Computed values

crystal  space group  method  result
Tl$_2$Ni$_3$Fe$_3$Te$_6$  P$\bar{6}$  a learned potential, on slabs that it relaxed and DFT didn't  mean surface energy of the equilibrium shape, from slabs that a learned potential relaxed and DFT didn't 0.39 J/m²; share of the equilibrium shape on its main form of face, from slabs that a learned potential relaxed and DFT didn't 66 %; flatness of the equilibrium shape, from slabs that a learned potential relaxed and DFT didn't 1; elongation of the equilibrium shape, from slabs that a learned potential relaxed and DFT didn't 2.18; sphericity of the equilibrium shape, from slabs that a learned potential relaxed and DFT didn't 0.87
LiSn$_2$F$_9$  P$\bar{3}$c1  r2SCAN  calculated least direct gap 4.90 eV